1. RbBrF2 (space group R-3m): DFT (PBEsol) energy of formation -1.82 eV per atom
2. Ti4SiC5 (space group R3m): r²SCAN+rVV10 energy of formation 0.12 eV per atom
3. YNbGe (space group I4/mmm): DFT (PBEsol) energy of formation -0.68 eV per atom
4. RhCo3N (space group Pm-3m): SCAN+rVV10 energy of formation 0.02 eV per atom
5. Hf3Cu (space group P4/mmm): HSE06 hybrid DFT energy of formation -0.04 eV per atom
6. CaCuAuSn2 (space group P1): r2SCAN meta-GGA energy of formation -0.41 eV per atom
7. Ga2Al4N3P3 (space group P3m1): DFT (PBEsol) energy of formation -0.59 eV per atom
8. TaNbSn4 (space group I422): DFT (PBEsol) energy of formation -0.12 eV per atom